DFT results

We ran HSE06+D3(BJ) on LaY3O4Br2I2 (I4mm) and found that its average volume per atom is 21.3 Å³/atom.

We ran GGA-PBEsol on Fr2CsI3Cl6 (C2/m) and found that its maximum zone-centre vibrational frequency of the computational cell is 264.1 cm⁻¹ and its mixing energy relative to FrICl2 and CsICl2 in the R-3m structure is 0.131 meV/atom.

We ran r²SCAN on Ba2SrO3 (Immm) and found that its static dielectric constant is 39.9.

We ran r²SCAN on YIn2Ga2N5 (Imm2) and found that its computed minimum vertical band gap is 1.010 eV.

When omega-Nb (P6/mmm) (+1.5% uniaxial strain along [1-100]) is calculated with WC, the density of states within about 0.2 eV of the Fermi energy is 0.942 states/eV per atom, the mean Fermi velocity ⟨vF⟩ is 4.496 10⁵ m/s, the strain energy is 1.853 meV/atom and the uniaxial stress σ (positive in tension) is 2.434 GPa.

When KGaSe2 (I-42d) is calculated with B1WC, the computed electronic band gap is 2.79 eV.

We ran HSE on In2AlP2Sb (Cm) (remark: doubtful) and found that its hole conductivity effective mass (directional harmonic mean) is 0.405 m₀.

We ran HSE on Cs2KCo3Se6 (C2/m) and found that its E_f is -0.64 eV atom⁻¹.